Calculations on TeSe2 in R-3m with r²SCAN+SOC yield a spin splitting ΔEVB of 0.00 meV, a k-linear spin-splitting coefficient of the valence band of 0.00 eV Å, a CB spin splitting of 0.00 meV and a conduction-band spin-splitting coefficient α of 0.00 eV Å.
With r²SCAN+SOC, we obtain for RbK(OH)Br in P21/m, monoclinic a spin splitting ΔEVB of 0.00 meV, a k-linear spin-splitting coefficient of the valence band of 0.00 eV Å, a CB spin splitting of 0.00 meV and a conduction-band spin-splitting coefficient α of 0.00 eV Å.
Calculations on BaZrGe2O7 in C2 with r²SCAN+SOC yield a spin splitting ΔEVB of 0.00 meV and a CB spin splitting of 0.00 meV.
Calculations on BaPdF6 in R-3m, rhombohedral with r²SCAN+SOC yield a spin splitting ΔEVB of 0.00 meV, a k-linear spin-splitting coefficient of the valence band of 0.00 eV Å, a CB spin splitting of 0.00 meV and a conduction-band spin-splitting coefficient α of 0.00 eV Å.
With r²SCAN+SOC, we obtain for LaNpO4(OH)2 in P-1, triclinic a spin splitting ΔEVB of 0.00 meV, a k-linear spin-splitting coefficient of the valence band of 0.00 eV Å, a CB spin splitting of 0.00 meV and a conduction-band spin-splitting coefficient α of 0.00 eV Å.
Calculations on Rb2HfI2Cl4 in I4/mmm, tetragonal with r²SCAN+SOC yield a spin splitting ΔEVB of 0.00 meV, a k-linear spin-splitting coefficient of the valence band of 0.00 eV Å, a CB spin splitting of 0.00 meV and a conduction-band spin-splitting coefficient α of 0.00 eV Å.
Calculations on C8H20AgBiI5N in P-1, triclinic with r²SCAN+SOC yield a spin splitting ΔEVB of 0.00 meV, a k-linear spin-splitting coefficient of the valence band of 0.00 eV Å, a CB spin splitting of 0.00 meV and a conduction-band spin-splitting coefficient α of 0.00 eV Å.
With r²SCAN+SOC, we obtain for SnTaNbO6 in P-31c, trigonal a spin splitting ΔEVB of 0.00 meV, a k-linear spin-splitting coefficient of the valence band of 0.00 eV Å, a CB spin splitting of 0.00 meV and a conduction-band spin-splitting coefficient α of 0.00 eV Å.
With r²SCAN+SOC, we obtain for Na2CeCl6 in R-3, rhombohedral a spin splitting ΔEVB of 0.00 meV, a k-linear spin-splitting coefficient of the valence band of 0.00 eV Å, a CB spin splitting of 0.00 meV and a conduction-band spin-splitting coefficient α of 0.00 eV Å.
Calculations on Na2CdSi2O6 in Pmn21, orthorhombic with r²SCAN+SOC yield a spin splitting ΔEVB of 0.00 meV and a CB spin splitting of 0.00 meV.
Calculations on TlPb2Br5 in I4/mcm, tetragonal with r²SCAN+SOC yield a spin splitting ΔEVB of 0.00 meV, a k-linear spin-splitting coefficient of the valence band of 0.00 eV Å, a CB spin splitting of 0.00 meV and a conduction-band spin-splitting coefficient α of 0.00 eV Å.
With r²SCAN+SOC, we obtain for Ba3AgNbS6 in R-3c, rhombohedral a spin splitting ΔEVB of 0.00 meV, a k-linear spin-splitting coefficient of the valence band of 0.00 eV Å, a CB spin splitting of 0.00 meV and a conduction-band spin-splitting coefficient α of 0.00 eV Å.